{"compound": "manganese palladium fluoride (Mn₃PdF₈)", "space_group": "P2", "system": "(110)-oriented surface", "method": "r²SCAN+U", "surface formation energy [J m-2]": 0.60}
{"compound": "Ca₂Co₃RuGa₃Ge(001) surface", "space_group": "Pmm2", "method": "r2SCAN meta-GGA", "surface formation energy [J m-2]": 1.13}
{"compound": "titanium oxide (Ti₂O₃)", "space_group": "Immm", "system": "(130)-oriented surface", "method": "r2SCAN meta-GGA", "surface formation energy [J m-2]": 0.95}
{"compound": "FeRhSb", "space_group": "F-43m", "system": "(331) surface", "method": "r2SCAN meta-GGA", "surface formation energy [J m-2]": 1.19}